First-principles data

AlMo<sub>2</sub> (space group P-3m1); r2SCAN meta-GGA; worst-axis ρ<sub>0λ</sub>: 11.9 ×10⁻¹⁶ Ω m²
PdSeS (space group C2/m); r2SCAN meta-GGA; DOS(E<sub>F</sub>): 0.044 per eV per atom
C<sub>2</sub>GeHf<sub>4</sub>In (space group P-6m2); r2SCAN meta-GGA; σ<sub>abs</sub>/V for a small spherical nanoparticle in water at λ = 400–700 nm: 16 μm²/μm³; σ<sub>abs</sub>/V for a small spherical nanoparticle in water at λ = 700–1350 nm: 5.3 μm²/μm³
Fe<sub>3</sub>Sn (space group I4/mmm); r2SCAN meta-GGA; σ<sub>abs</sub>/V for a small spherical nanoparticle in water at λ = 400–700 nm: 18 μm²/μm³; σ<sub>abs</sub>/V for a small spherical nanoparticle in water at λ = 700–1350 nm: 6.3 μm²/μm³
Sc6TeO12 (space group R-3); r2SCAN shifted to the HSE06 gap; static index of refraction (electronic only): 2.01; high-frequency dielectric constant: 4.02; index of refraction at 589 nm: 2.04; birefringence in the long-wavelength limit: 0.034; optical birefringence at 589 nm: 0.037; Abbe's number: 40
AuBaGa<sub>2</sub>Pd (space group P4/nmm); r2SCAN meta-GGA; PDOS(E<sub>F</sub>) of barium 5d orbitals per eV per atom of Ba: 0.63; PDOS(E<sub>F</sub>) of palladium 4d orbitals per eV per atom of Pd: 0.21; PDOS(E<sub>F</sub>) of gold 5d orbitals per eV per atom of Au: 0.10; PDOS(E<sub>F</sub>) of gallium 4s orbitals per eV per atom of Ga: 0.052; PDOS(E<sub>F</sub>) of gallium 4p orbitals per eV per atom of Ga: 0.79
Ta2W2O11 (space group C2); r2SCAN meta-GGA; electron effective mass m<sub>n</sub>* (density of states): 3.6 mₑ; conduction band effective density of states N<sub>c</sub> at room temperature: 1.7e+20 cm^-3; spacing of the two lowest CBs: 0.13 eV; effective hole mass: 3.5 mₑ; valence-band density-of-states effective mass: 6.8 mₑ; effective density of states at the valence band edge at room temperature: 4.4e+20 cm^-3
Cd<sub>2</sub>Na<sub>3</sub>Pd<sub>3</sub> (space group P-62m); r2SCAN meta-GGA; optical dielectric constant (real part, 633 nm): -6.8; dielectric loss factor ε″ at 633 nm wavelength: 12
C8H7Br2NO (space group P21/c); r2SCAN+rVV10; energy separation ΔE to the next valence band: 0.00 eV
As<sub>2</sub>AuSn<sub>4</sub> (space group P-1); r2SCAN+rVV10; shear elastic modulus: 16.7 GPa; E: 45.7 GPa; Poisson's ratio ν: 0.37; crystallographic density D<sub>x</sub>: 7.71 g/cm³; bulk modulus under hydrostatic loading: 58.1 GPa; Ranganathan–Ostoja-Starzewski anisotropy index: 0.59
Cl<sub>7</sub>MnRb<sub>3</sub> (space group P4/mbm); r2SCAN+U+rVV10; average Bader volume per Rb atom: 28.1 Å^3; average Bader volume per Mn atom: 8.2 Å^3; average Bader volume per Cl atom: 31.1 Å^3
F<sub>4</sub>GeV (space group Pmn2<sub>1</sub>); r2SCAN+U; V magnetic moment: 2.22 μB
Ag<sub>2</sub>BaS<sub>3</sub>SeSi (space group P1); r2SCAN meta-GGA; compression modulus: 42 GPa
Cs2RuCl2F4 (space group Fmmm); r2SCAN shifted to the HSE06 gap; static index of refraction (electronic only): 1.68; high-frequency dielectric constant: 2.82; index of refraction at 589 nm: 1.71; birefringence in the long-wavelength limit: 0.172; optical birefringence at 589 nm: 0.203; direct-transition absorption onset at α = 1 × 10⁴ cm⁻¹: 3.61 eV
AuIn<sub>5</sub>Y<sub>6</sub> (space group Cmmm); r2SCAN meta-GGA; elastic constant C<sub>44</sub>: 44.5 GPa; elastic constant C<sub>55</sub>: 46.2 GPa; elastic constant C<sub>66</sub>: 3.8 GPa
AlIr<sub>2</sub>Ta (space group P4/mmm); r2SCAN meta-GGA; Fermi-level density of states g(E<sub>F</sub>) in the presence of SOC: 0.39 per eV per atom; spin-orbit-corrected cohesive energy E<sub>coh</sub>: 6.86 eV per atom